Calculated properties

transition-state theory on ωB97M-V//r2SCAN+rVV10 predicts that the reaction [C4H4N]* + HfCp(NMe2)3 → NMe2* + [C4H4N]Hf(C5H5)(NMe2)2 (HfCp(NMe2)3 = (cyclopentadienyl)tris(dimethylamido)hafnium) at a full inhibitor layer of pyrrole (bound by pyrrole + OH* → C4H4N* + H2O; 3.3 per nm²) on amorphous HfO<sub>2</sub> with 6.7 OH/nm² (supercell area 1.19 nm², p<sub>gas</sub> = 10 Pa) (remark: not checked against measurements; an unconfirmed saddle; one patch of a glass that a learned potential made; with estimated vibrations) has an Arrhenius activation energy referenced to the adsorbed state at 250 °C of 1.22 eV, a log10 of the rate constant from the adsorbed state in s⁻¹ at 250 °C of -2.3, a log10 of the rate constant of the reverse reaction in s⁻¹ at 250 °C of 0.8 and a base-10 logarithm of the reactive sticking coefficient, 250 °C of -11.1.

PBEsol on HSE06 geometries predicts that a Cl<sub>O</sub> center in monoclinic zirconium oxide (charge +2, spin 1/2, on the O site with 3 Zr at a mean 2.09 Å, about C1 symmetry, nucleus: Zr with 7 O at 2.05 to 2.31 Å, 2.15 Å from the atom with the most spin) (remark: this charge is never the stable one; the isotropic part is numerically unsure by about 3 MHz; the isotropic part lacks core polarization) has an isotropic ⁹¹Zr HFCC of 8.47 MHz.